Calculated properties

Ba₄CaMg₃ in No. 47; DFT (r2SCAN); interband contribution to ε2 at 0.5 eV 60; interband contribution to ε2 at 0.75 eV 38; interband contribution to ε2 at 1 eV 26; interband contribution to ε2 at 1.25 eV 16; interband contribution to ε2 at 1.5 eV 12; interband contribution to ε2 at 2 eV 7.6